Computed values

When ZrMoN2 in P-3m1, trigonal is calculated with r2SCAN (remark: doubtful: it includes the strain energy of another functional's geometry), the E_f is -0.94 eV per atom.
We ran SCAN on Pt2GeSi in Pmn21 (remark: doubtful: it includes the strain energy of another functional's geometry) and found that its E_f is -0.71 eV per atom.
When HgZnSSe in Pmm2 is calculated with MACE-MPA-0 (machine-learned potential), the E_f is -0.45 eV per atom.
We ran revPBE on ZrN in P63/mmc and found that its E_f is -1.66 eV per atom. As measured, ZrN (rock-salt, Fm-3m) has a formation enthalpy of -88 kcal/mol (298 K).
We ran AM05 on CaTiO3 in P4mm and found that its E_f is -3.31 eV per atom. In experiments on CaTiO3 (α), the formation enthalpy is -1658.5 kJ/mol (298 K).
When EuIr3Ge7 in R-3c, rhombohedral is calculated with PBE+U, the E_f is -0.41 eV per atom.
When LiNbS3 in R3c, rhombohedral is calculated with vdW-DF-cx (remark: doubtful: it includes the strain energy of another functional's geometry), the E_f is -1.10 eV per atom.
We ran SevenNet-0 (machine-learned potential) on BaCaZr2O6 in P4/mmm, tetragonal (initial space group P4/mmm, form 2) and found that its E_f is -3.18 eV per atom.